Formula, Space group, System, expt., Method, Remark, Result
BaPtP, P213, -, -, PBE, -, density 8.40 g/cm³; energy above competing phases -197 meV/atom; cohesive energy 4.76 eV/atom; states at Fermi level 0.32 per eV per atom
GdPdPb, P-62m, -, -, r2SCAN, -, net magnetic moment 0.00 μB per atom
CsV2F6, Imma, -, -, a test of r2SCAN+U's magnetic order (no splitting calculated), -, mean altermagnetic splitting in HSE06 0.000 eV
LiAg3VO4, C2/m, -, -, r2SCAN+rVV10, -, density 5.97 g/cm³; energy above competing phases 35 meV/atom; cohesive energy 4.53 eV/atom
RuZnLaBaO6, "P1, No. 1", -, -, r2SCAN, -, net magnetic moment 0.00 μB per atom
CaBaP2S6, "Pc, No. 7", -, -, PBE, -, density 2.87 g/cm³; energy above competing phases 12 meV/atom; cohesive energy 4.03 eV/atom
V2Cs3O5F4, "P1, No. 1", -, -, an optimally tuned hybrid (PBE-based), -, tuned share of exact exchange at short range 32.5 %; spread of the Wannier function that it's tuned on 2.14 Å²
CaFeO3, Pnma, -, -, PBE+U, -, volume 11.1 Å³ per atom
Cr2KF6, "Cm, No. 8", -, -, r2SCAN+U, -, volume 14.1 Å³ per atom
Pt5La3Si, "P-62m, No. 189", -, -, r2SCAN, -, mismatch between the filled Pt d states and copper's 0.24 eV
V5F12, "C2/m, No. 12", -, -, r2SCAN+U, the magnetic order is undecided, largest atomic moment 2.26 μB; magnetisation 0.38 T; lead of parallel spins over the best other order -1 meV per magnetic atom
FeVB2, "Pmma, No. 51", -, -, r2SCAN, -, bulk modulus 268 GPa
TiCl3, P63/m, -, TiCl3 (trigonal): formation enthalpy = -721.7 kJ/mol (298 K), PBE, -, formation energy -1.59 eV per atom
Sn3Fe5, "Cmcm, No. 63", -, -, PBE, -, density 8.51 g/cm³; energy above competing phases 62 meV/atom; cohesive energy 4.20 eV/atom; states at Fermi level 0.61 per eV per atom
Mn2Rb3Br7, "P63, No. 173", -, -, r2SCAN+U+rVV10, -, density 3.66 g/cm³; energy above competing phases 23 meV/atom
Hg2Fe3O2F7, C2/m, transition: Néel, -, r2SCAN+U fit to orders, -, Curie-Weiss temperature by the fit to orders -658 K
NiBaN, "Pnma, No. 62", -, -, "PBEsol+DMFT at 600 K, paramagnetic", -, "mass enhancement by DMFT 1.5; electronic heat capacity coefficient γ by DMFT, per formula unit 7.3 mJ/(mol K²); largest instantaneous local moment along one axis by DMFT 1.03 μB; paramagnet's largest lasting local moment along one axis by DMFT 0.2 μB; paramagnet's gap by DMFT 0.0 eV"
barium cerate, "Pnma, No. 62", -, "density = 6.355 g/cm³ (perovskite type, X-ray cell volume)", PBE, -, density 6.21 g/cm³; energy above competing phases -39 meV/atom; cohesive energy 6.29 eV/atom
Al4Sc4YGd, "P-4n2, No. 118", -, -, r2SCAN, -, largest atomic moment 7.63 μB; magnetisation 0.00 T; size of the spin polarisation at Fermi level 0.0 %; lead of parallel spins over the best other order -103 meV per magnetic atom
Be2FeH6, "Fm-3m, No. 225", -, -, r2SCAN, -, formation energy 0.14 eV per atom
SnZrCl6, "P-31c, No. 163", -, -, HSE06, -, computed least direct gap 3.70 eV
V2MnO5, "C2/c, No. 15", transition: Curie, -, r2SCAN, -, energy of disordered spins above the order 44 meV per spin; share of their size that disordered spins keep 93 %; change of pressure as the spins disorder -0.3 GPa
ThNaPo2, "Fm-3m, No. 225", -, -, r2SCAN+rVV10, -, computed band gap 0.00 eV
Cu4La3Ba2O11, "I4mm, No. 107", -, -, r2SCAN, -, volume 14.0 Å³ per atom